DFT results

According to DFT (r2SCAN), Ba₂SnMo₂N₄ (P1̄) has a magnetic moment of 0.00 Bohr magnetons per atom.
According to HSE06+D3, Sn₂MoO₄ (P2₁/c) has a computed energy band gap of 0.00 eV.
At the DFT (r2SCAN) level, Sc₅Pt₂Bi (I4/mcm) shows a magnetic moment of 0.00 Bohr magnetons per atom.
According to a photovoltaic cell's simulation (drift-diffusion, with HSE06's gap and AMSET on r2SCAN's bands), Sr₄PbTe₄Se (R3m) (light: 520, lifetime: 1, gap: HSE06, bands: semilocal) has a laser power converter efficiency at a wavelength of 520 nm of 46.4 %, a Voc (520 nm laser) of 1.34 V, a short-circuit responsivity under a 520 nm laser of 404 mA/W and a J–V curve fill factor at a laser wavelength of 520 nm of 86 %.
According to r2SCAN+U, LiMoO₂ (I4₁/amd) has a ΔHf of -2.06 eV atom⁻¹.
At the DFT (r2SCAN) level, VCuSi (C2/c) shows a computed energy band gap of 0.00 eV.
At the r2SCAN+rVV10 level, Ru₄Si₅O₂₀ (C2) shows a volume per atom of 11.5 A^3/atom.
At the r2SCAN+U level, V₂SiO₄ (Fd3̄m) shows a ρ of 4.61 g/cm^3.
At the DFT (r2SCAN) level, BaSrIn2Se5 (Cmcm) shows a volume per atom of 33.0 A^3/atom.
At the r2SCAN+U level, ZrV₂O₆ (Aea2) (remark: the magnetic order is undecided) shows a magnetic moment of 0.22 Bohr magnetons per atom.
According to DFT (r2SCAN), Ge₂TaO₆ (Pc) has a ρ of 7.02 g/cm^3 and a cohesion energy of 5.86 eV atom⁻¹.
According to r2SCAN+U, Cu₂ZnMn(AsO₄)₂ (C2/m) has a ferromagnetic stabilization energy relative to the lowest competing magnetic order of -2 meV per magnetic atom.